Simulation summary

Task: estimate the r2SCAN+D3(BJ) result for a sheet of WSeTe.
Answer: harmonic mean of the directional hole effective masses 0.502 m_0